Simulation summary

crystal & symmetry & system & method & remark & result \\
\hline
ordered Hf$_{0.5}$Zr$_{0.5}$O$_2$ & Pc & H–Sc defect pair (H$_{i}$–Sc$_{Hf}$), polar orthorhombic phase, Hf and Zr in alternate (001) planes, charge +1, spin 1/2, about C1 symmetry, nucleus: O with 1 Hf at 2.03 Å, 1 Sc at 2.11 Å and 1 Zr at 2.16 Å, 2.65 Å from the atom with the most spin & DFT-HSE06 & the sign means little, as η is near 1 & oxygen-17 quadrupole coupling constant (QCC) 1.13 MHz; quadrupolar asymmetry parameter η$_Q$ 0.91 \\
monoclinic HfO$_2$ & P2$_1$/c & vacancy–Ca defect pair (V$_{O}$–Ca$_{Hf}$), charge -1, spin 1/2, on the O site with 3 Hf at a mean 2.08 Å, about C1 symmetry, nucleus: O with 3 Hf at 2.04 to 2.18 Å, 3.73 Å from the atom with the most spin & r2SCAN on HSE06 geometries & - & oxygen-17 quadrupole coupling constant (QCC) 1.02 MHz; Voronoi spin population of the atom 0.034 electrons \\
cubic Y2O3 & Ia-3 & Sb on Y's site, charge -3, spin 1/2, on the Y site with 6 O at a mean 2.28 Å, about C2 symmetry, nucleus: O with 3 Y at 2.12 to 2.19 Å, 3.32 Å from the atom with the most spin, mean of 2 alike & DD-PBE0 on HSE06 geometries & this charge is never the stable one; the sign means little, as η is near 1 & oxygen-17 quadrupole coupling constant (QCC) 1.03 MHz \\
monoclinic Ga$_2$O$_3$ & - & Os substituting for Ga, charge +1, spin 1, on the Ga site with 6 O at a mean 2.00 Å, about Cs symmetry, nucleus: O with 2 Ga at 1.88 Å and 1 Os at 1.96 Å, 1.96 Å from the atom with the most spin & r2SCAN on HSE06 geometries & - & oxygen-17 quadrupole coupling constant (QCC) 5.98 MHz; Voronoi spin population of the atom 0.145 electrons \\
rutile SnO2 & P42/mnm & In on Sn's site next to In on Sn's site, charge 0, spin 1, about Cs symmetry, nucleus: O with 2 Sn at 2.16 to 2.18 Å and 1 In at 2.30 Å, 3.33 Å from the atom with the most spin & r2SCAN on HSE06 geometries & - & oxygen-17 quadrupole coupling constant (QCC) -9.84 MHz; Voronoi spin population of the atom 0.724 electrons \\
bixbyite In$_2$O$_3$ & - & N–Ga defect pair (N$_{O}$–Ga$_{In}$), charge +2, spin 1/2, on the In site with 6 O at a mean 2.19 Å, about C1 symmetry, nucleus: O with 1 N at 1.36 Å and 2 In at 2.26 to 2.34 Å, 1.36 Å from the atom with the most spin & r2SCAN on HSE06 geometries & - & oxygen-17 quadrupole coupling constant (QCC) -11.3 MHz; Voronoi spin population of the atom 0.212 electrons \\
anatase TiO2 & I41/amd & Ni on Ti's site, charge +2, spin 1, about C2 symmetry, nucleus: O with 1 Ni at 1.84 Å and 2 Ti at 1.98 to 1.99 Å, 2.59 Å from the atom with the most spin, mean of 2 alike & r2SCAN on HSE06 geometries & a lower, rearranged state exists & oxygen-17 quadrupole coupling constant (QCC) -7.40 MHz; Voronoi spin population of the atom 0.008 electrons \\
monoclinic ZrO$_2$ & - & Nb–Cl defect pair (Nb$_{Zr}$–Cl$_{O}$), charge 0, spin 1, on the O site with 3 Zr at a mean 2.09 Å, about C1 symmetry, nucleus: O with 3 Zr at 2.14 to 2.22 Å and 1 Nb at 2.18 Å, 2.18 Å from the atom with the most spin & r2SCAN on HSE06 geometries & - & oxygen-17 quadrupole coupling constant (QCC) 0.58 MHz; Voronoi spin population of the atom 0.065 electrons \\
InGaZnO$_4$ (indium gallium zinc oxide) & P2/m & W substituting for Ga, Ga and Zn ordered in rows, charge +2, spin 1/2, about Cs symmetry, nucleus: O with 1 W at 1.93 Å and 3 In at 2.29 to 2.32 Å, 1.93 Å from the atom with the most spin & r2SCAN on HSE06 geometries & sensitive to the k-mesh & oxygen-17 quadrupole coupling constant (QCC) 1.08 MHz; Voronoi spin population of the atom 0.061 electrons \\
sinoite (Si$_2$N$_2$O) & - & vanadium substituting for Si, charge 0, spin 1/2, about C1 symmetry, nucleus: O with 1 Si at 1.62 Å and 1 V at 1.75 Å, 1.75 Å from the atom with the most spin & r2SCAN on HSE06 geometries & - & oxygen-17 quadrupole coupling constant (QCC) -2.80 MHz; Voronoi spin population of the atom 0.006 electrons \\
zircon-type HfSiO$_4$ & - & vacancy–Ti defect pair (V$_{Hf}$–Ti$_{Hf}$), charge -1, spin 1/2, about C1 symmetry, nucleus: O with 1 Si at 1.58 Å and 1 Hf at 2.00 Å, 2.9 Å from the atom with the most spin & r2SCAN on HSE06 geometries & this charge is never the stable one & oxygen-17 quadrupole coupling constant (QCC) -3.44 MHz; Voronoi spin population of the atom 0.052 electrons \\
zircon-type ZrSiO$_4$ & - & Y–F defect pair (Y$_{Zr}$–F$_{O}$), charge +1, spin 1/2, about C1 symmetry, nucleus: O with 1 Si at 1.66 Å and 2 Zr at 2.23 to 2.28 Å, 2.44 Å from the atom with the most spin & DFT-HSE06 & the sign means little, as η is near 1 & oxygen-17 quadrupole coupling constant (QCC) 4.04 MHz; quadrupolar asymmetry parameter η$_Q$ 0.90 \\
alpha-Al$_2$O$_3$ & R$\bar{3}$c & Ge–Cl defect pair (Ge$_{Al}$–Cl$_{O}$), charge -1, spin 1/2, about C1 symmetry, nucleus: O with 3 Al at 1.78 to 1.88 Å, 2.87 Å from the atom with the most spin & r2SCAN on HSE06 geometries & - & oxygen-17 quadrupole coupling constant (QCC) 3.50 MHz; Voronoi spin population of the atom 0.029 electrons \\
A-type La$_2$O$_3$ & - & Ge substituting for La, charge 0, spin 1/2, about C3v symmetry, nucleus: O with 5 La at 2.39 to 2.84 Å, 3.39 Å from the atom with the most spin, mean of 3 alike & r2SCAN on HSE06 geometries & this charge is never the stable one & oxygen-17 quadrupole coupling constant (QCC) 1.35 MHz; Voronoi spin population of the atom 0.015 electrons \\
argutite (GeO$_2$) & - & vacancy–Sb defect pair (V$_{Ge}$–Sb$_{Ge}$), charge -2, spin 1/2, about C1 symmetry, nucleus: O with 2 Ge at 1.91 Å, with the most spin & DD-PBE0 on HSE06 geometries & the sign means little, as η is near 1 & oxygen-17 quadrupole coupling constant (QCC) -13.4 MHz \\
rock-salt MgO & - & vacancy–N defect pair (V$_{O}$–N$_{O}$), charge +2, spin 1/2, about C2 symmetry, nucleus: O with 6 Mg at 2.06 to 2.18 Å, 2.89 Å from the atom with the most spin, mean of 2 alike & r2SCAN on HSE06 geometries & - & oxygen-17 quadrupole coupling constant (QCC) -0.71 MHz; Voronoi spin population of the atom 0.028 electrons \\
zincite (ZnO) & - & vacancy–Ag defect pair (V$_{O}$–Ag$_{Zn}$), charge +2, spin 1/2, about Cs symmetry, nucleus: O with 3 Zn at 1.98 to 2.01 Å and 1 Ag at 2.13 Å, 2.13 Å from the atom with the most spin & r2SCAN on HSE06 geometries & - & oxygen-17 quadrupole coupling constant (QCC) -4.10 MHz; Voronoi spin population of the atom 0.229 electrons \\